First-principles data

## ordered SiS0.5Te0.5Se in #8
LDA results
energy of mixing from Si2SSe3 and Si2STe3 in the Cm structure: 11.03 meV/atom